First-principles data

## NiCu5Al6 in Cmmm
DFT-r2SCAN results
unscreened Drude plasma frequency ħω_p: 5.88 eV
minimum Drude plasma frequency over polarization directions: 5.76 eV
lowest plasmon energy: 16.60 eV
Q_LSP (−ε′/ε″) at 633 nm: 0.34
fraction of incident sunlight absorbed by an opaque specimen: 31 %
visible transmittance T_vis at a film thickness of 10 nm: 13 %

## RbGeSbSe3 in P21/m, Mössbauer hyperfine parameters of 121Sb
r2SCAN+rVV10 results
isomeric shift of Sb referred to InSb: -8.31 mm/s
nuclear quadrupole coupling constant of antimony: -0.43 mm/s
principal component of the electric field gradient at the antimony site: 0.99 ×10²¹ V/m²
quadrupole asymmetry parameter for antimony: 0.78